SrPd3P in Cm
functional: r2SCAN
CIELAB lightness L*: 74
color coordinate a*: 2
CIELAB b*: -1
chroma (C*_ab): 2